We ran r2SCAN+rVV10 on Cs2CeSnS4 (space group No. 10) and found that its energy of formation is -1.49 eV/atom.

When GdMnCl6 (space group No. 5) is calculated with r2SCAN+U+rVV10, the energy of formation is -1.87 eV/atom.

We ran r2SCAN+U on Fe19Si12O48 (space group No. 2) and found that its energy of formation is -2.27 eV/atom.

We ran r2SCAN+rVV10 on RbBeI3 (space group C2/m) and found that its energy of formation is -1.10 eV/atom.

When Sc6InGa (space group No. 123) is calculated with r²SCAN, the energy of formation is -0.36 eV/atom.

When Cs2Sn2Se3 (space group No. 2) is calculated with r2SCAN+rVV10, the energy of formation is -0.90 eV/atom.

We ran r2SCAN+rVV10 on C6H6ClO2PSn (space group P-1) and found that its energy of formation is -0.49 eV/atom.

When MoFeB (space group Cmcm) is calculated with r²SCAN, the energy of formation is -0.32 eV/atom.